DFT results

AuScZn₂ [Fm-3m] | PBEsol | N(E) within ~0.2 eV of EF 0.295 states/eV per atom | Fermi velocity averaged over the Fermi surface 6.573 10⁵ m/s | direction-averaged Drude plasma frequency 4.685 eV | orientation-averaged ρλ product 15.28 10⁻¹⁶ Ω m²
Al₂CuPt₂ [P3m1] | PBEsol | compression modulus 166 GPa
CdF₆Tl₂Zn [Fm-3m] | PET-MAD-S 1.6 (machine-learned potential) | GH 24.17 GPa | aggregate Young's modulus Y (VRH) 65.64 GPa | second-order elastic constant C11 126.3 GPa | second-order elastic constant C12 52.39 GPa | second-order elastic constant C44 18.06 GPa | Poisson's ratio νH in the Hill approximation 0.358
AlF₆LiRb₂ [Fm-3m] | LDA | calculated Eg^dir 7.360 eV